First-principles data

According to r²SCAN, a NiCo(10-11) slab (space group R-3m) (t_film = 8.5 Å) has a calculated band gap of 0.00 eV. According to rev-vdW-DF2, the (100) surface of Rh2In2Sn (space group P4/mbm) (7.1 Å film) has a calculated band gap of 0.00 eV. According to r²SCAN, an Au2Zr(100) slab (space group I4/mmm) (t_film = 7.1 Å) has a calculated band gap of 0.00 eV. At the HSE06 level, In2ZnGeN4 (space group I-42m) shows a calculated band gap of 1.55 eV. At the HISS level, a free-standing 2D crystal of ordered GaSe0.5S0.5 (space group P2/m) (1 monolayer) shows a calculated band gap of 3.45 eV. According to HSE06, an ordered InP0.5Sb0.5(010) slab (space group P21/m) (t_film = 11.0 Å) has a calculated band gap of 0.00 eV. At the HSE06 level, Rh3InNa4Se8 (space group R-3m) shows a calculated band gap of 1.36 eV. At the HSE06 level, RuIr4 (space group I4/m) shows a calculated band gap of 0.00 eV.